Task: estimate the r²SCAN+rVV10 result for a Bi2Ni3Te2(001) slab in C2/m (slab thickness = 11.5 Å).
Answer: electron work function 4.41 eV

Task: estimate the HSE06+D3(BJ) result for an atomically thin sheet of Zr2PS2 in R-3m (1 ML).
Answer: electron work function 5.54 eV

Q: What does r2SCAN meta-GGA give for an YLaCa2(110) slab in P4mm (slab thickness = 5.3 Å)?
A: The electron work function is 2.75 eV.

Task: estimate the HSE06 hybrid DFT result for an Ag2V3(110) slab in I4/mmm (slab thickness = 6.4 Å).
Answer: electron work function 4.29 eV

Q: What does r²SCAN+D3(BJ)-ATM give for the (11-20) surface of ThCd2 in P6/mmm (10.0 Å film)?
A: The electron work function is 3.90 eV.

Task: estimate the DFT-LDA result for the (110) surface of ZrIrCuAl in F-43m (8.9 Å film).
Answer: electron work function 3.76 eV

Task: estimate the HSE06 hybrid DFT result for a film, in (10-10) orientation, of Y3PTe2 (around 11 Å in thickness, indices relative to the ordered structure's axes, outermost Te exchanged for Se).
Answer: electron work function 3.29 eV

Task: estimate the HSE06 hybrid DFT result for the (110) surface of Se in Cmcm (8.7 Å film).
Answer: electron work function 5.01 eV
As measured, Se (phase not stated) has a work function of 5.9 eV (clean surface in vacuum).